{"formula": "Ca4Bi2O9", "sg": "P-3c1", "xc": "GW (G0W0 from r2SCAN)", "theoretical least direct gap [eV]": 3.66, "quasiparticle weight at valence top": 0.73, "quasiparticle weight at conduction bottom": 0.79, "theoretical band gap with spin-orbit coupling [eV]": 3.62, "theoretical least direct gap with spin-orbit coupling [eV]": 3.69}
{"formula": "C30H44S4", "sg": "P-1", "xc": "HSE06", "theoretical least direct gap [eV]": 3.61, "theoretical band gap with spin-orbit coupling [eV]": 3.54}
{"formula": "Ba2NCl", "sg": "R-3m", "xc": "HSE06", "theoretical least direct gap [eV]": 1.89, "theoretical band gap with spin-orbit coupling [eV]": 1.88}
{"formula": "Li6FeH8", "sg": "Fm-3m", "xc": "r2SCAN", "theoretical least direct gap [eV]": 1.26}
{"formula": "KBa2TcO6", "sg": "P21/c", "xc": "r2SCAN", "theoretical least direct gap [eV]": 1.76}
{"formula": "Rb2Cu2ThS4", "sg": "C2/m", "xc": "HSE06", "theoretical least direct gap [eV]": 1.98, "theoretical band gap with spin-orbit coupling [eV]": 1.97, "theoretical least direct gap with spin-orbit coupling [eV]": 1.97}
{"formula": "NaLa3SiS7", "sg": "P63", "xc": "r2SCAN", "theoretical least direct gap [eV]": 2.55}
{"formula": "MnSn2(BO3)2", "sg": "C2/m", "xc": "HSE06", "theoretical least direct gap [eV]": 2.67, "theoretical band gap with spin-orbit coupling [eV]": 2.66}